Calculated properties

The (11-20) surface of CrZrCN [R3m] (4.7 Å film) was studied in PBEsol+DMFT (remark: not the ground state), where its largest lasting moment of a d shell in the paramagnet equals 2.003 μB and its largest instantaneous moment of a d shell equals 2.577 μB.
Mn substituting for Fe in Ta3FeS6 [P6322] (1 in 4) was studied in PBEsol+DMFT, where its largest lasting moment of a d shell in the paramagnet equals 4.112 μB and its largest instantaneous moment of a d shell equals 4.194 μB.
Within PBEsol+DMFT, a (1 0 0)-oriented surface of VCsS$_3$ [P$\bar{1}$] (10.3 Å thick film) is found to have a largest lasting moment of a d shell in the paramagnet of 0.891 μB and a largest instantaneous moment of a d shell of 1.921 μB.
A Ru-on-Co substitution in AlFeCo$_2$ [Fm$\bar{3}$m] (12.5% Ru doping) was studied in PBEsol+DMFT, where its largest lasting moment of a d shell in the paramagnet equals 2.567 μB and its largest instantaneous moment of a d shell equals 2.783 μB.
Neutral interstitial vanadium in VMo$_3$Te$_8$ [Pmm2] (24-atom supercell) was studied in PBEsol+DMFT, where its largest lasting moment of a d shell in the paramagnet equals 0.695 μB and its largest instantaneous moment of a d shell equals 1.968 μB.
Neutral interstitial O in double perovskite WMnCa$_2$O$_6$ (40-atom supercell) was studied in PBEsol+DMFT (remark: not the ground state), where its largest lasting moment of a d shell in the paramagnet equals 4.793 μB and its largest instantaneous moment of a d shell equals 4.814 μB.
A (11$\bar{2}$0)-oriented surface of NiLaO$_6$I [P312] (5.2 Å thick film) was studied in PBEsol+DMFT, where its largest lasting moment of a d shell in the paramagnet equals 0.226 μB and its largest instantaneous moment of a d shell equals 1.275 μB.
A (1 0 0)-oriented surface of Co$_2$CaB$_2$N [I4/mmm] (6.9 Å thick film) was studied in PBEsol+DMFT, where its largest lasting moment of a d shell in the paramagnet equals 0.655 μB, its largest instantaneous moment of a d shell equals 1.487 μB and its mass enhancement of the quasiparticles equals 1.912.
Within PBEsol+DMFT, Ti2VC3 [I4/mmm] is found to have a largest lasting moment of a d shell in the paramagnet of 0.131 μB, a largest instantaneous moment of a d shell of 1.715 μB and a mass enhancement of the quasiparticles of 1.117.
elpasolite CrNaRb$_2$F$_6$ was studied in PBEsol+DMFT, where its largest lasting moment of a d shell in the paramagnet equals 2.928 μB and its largest instantaneous moment of a d shell equals 3.010 μB.
Within PBEsol+DMFT, a B-on-C substitution (site 2 of 4) in Nb$_2$Ta$_5$C$_7$ [R$\bar{3}$m] (14.3% B doping) is found to have a largest lasting moment of a d shell in the paramagnet of 0.079 μB and a largest instantaneous moment of a d shell of 1.659 μB.
Within PBEsol+DMFT, a H-on-O substitution (site 1 of 2) in MnSr$_2$AsO$_6$ [I4/m] (on 1 of 24 sublattice sites) is found to have a largest lasting moment of a d shell in the paramagnet of 4.566 μB and a largest instantaneous moment of a d shell of 4.615 μB.
C40 vanadium digermanide [P6$_4$22] was studied in PBEsol+DMFT, where its largest lasting moment of a d shell in the paramagnet equals 0.294 μB, its largest instantaneous moment of a d shell equals 1.911 μB and its mass enhancement of the quasiparticles equals 1.299.
Within PBEsol+DMFT, a neutral S monovacancy (next to 1 Al, 1 Mg and 2 Ti) in AlTi$_3$Mg$_2$S$_8$ [R$\bar{3}$m] (28-atom supercell) is found to have a largest lasting moment of a d shell in the paramagnet of 0.922 μB and a largest instantaneous moment of a d shell of 1.697 μB.
A (1 0 0)-oriented surface of AlFe$_5$Mn$_2$ [I4/mmm] (3.9 Å thick film) was studied in PBEsol+DMFT, where its largest lasting moment of a d shell in the paramagnet equals 2.296 μB and its largest instantaneous moment of a d shell equals 2.929 μB.
A (10$\bar{1}$0)-oriented surface of AgCo [P$\bar{3}$m1] (4.7 Å thick film) was studied in PBEsol+DMFT, where its largest lasting moment of a d shell in the paramagnet equals 1.456 μB, its largest instantaneous moment of a d shell equals 1.810 μB and its mass enhancement of the quasiparticles equals 4.452.